Calculated properties

C on N's site next to C on N's site in wurtzite AlN (P63mc) (charge -1, spin 1/2, about Cs symmetry, nucleus: Al with 2 N at 1.89 Å and 2 C at 1.94 to 1.97 Å, 1.97 Å from the atom with the most spin) was studied in hybrid DFT (HSE06), where its quadrupole coupling eQVzz/h of ²⁷Al equals -4.29 MHz, its field-gradient asymmetry η equals 0.88, its net spin on the atom (in its Voronoi cell) equals 0.037 electrons, its net s spin on the atom (in its PAW sphere) equals -0.006 electrons, its net p spin on the atom (in its PAW sphere) equals 0.029 electrons and its net d spin on the atom (in its PAW sphere) equals 0.017 electrons.
Si replacing Al neighboring an O self-interstitial (Si_Al–Oᵢ) in sapphire (Al₂O₃) (charge 0, spin 1/2, about C1 symmetry, nucleus: Al with 7 O at 1.87 to 2.15 Å, 1.87 Å from the atom with the most spin) was studied in DD-PBE0 on HSE06 geometries (remark: this charge is never the stable one), where its quadrupole coupling eQVzz/h of ²⁷Al equals 2.37 MHz and its net spin on the atom (in its Voronoi cell) equals -0.008 electrons.